compound & space group & system & theory & result \\
\hline
TlSbF$_6$ & #148 & gap: G0W0 & the Bethe-Salpeter equation (on r2SCAN's bands) & binding energy of the lowest singlet exciton by the Bethe-Salpeter equation 1.462 eV; height of the first bright exciton above the lowest singlet 0.000 meV; separation of the lowest singlet from the first that isn't dark 0.000 meV; total oscillator strength of the first bright exciton 1.84 per nm³; best-polarised oscillator strength of the first bright exciton 5.5 per nm³; height of the lowest singlet exciton above the lowest triplet 482.2 meV \\
Li$_4$TeCl$_2$ & #70 & gap: HSE06 & the Bethe-Salpeter equation (on r2SCAN's bands) & binding energy of the lowest singlet exciton by the Bethe-Salpeter equation 0.444 eV; height of the first bright exciton above the lowest singlet 0.000 meV; total oscillator strength of the first bright exciton 0.67 per nm³; best-polarised oscillator strength of the first bright exciton 2.0 per nm³ \\
Ca$_4$P$_6$N$_{12}$Te & #217 & - & the Bethe-Salpeter equation (on r2SCAN's bands) & binding energy of the lowest singlet exciton by the Bethe-Salpeter equation 0.990 eV; height of the lowest singlet exciton above the lowest triplet 333.0 meV \\
ThSnCl6 & P-6 & gap: HSE06 & the Bethe-Salpeter equation (on r2SCAN's bands) & binding energy of the lowest singlet exciton by the Bethe-Salpeter equation 0.529 eV; height of the first bright exciton above the lowest singlet 100 meV; separation of the lowest singlet from the first that isn't dark 100 meV; height of the lowest singlet exciton above the lowest triplet 24.2 meV \\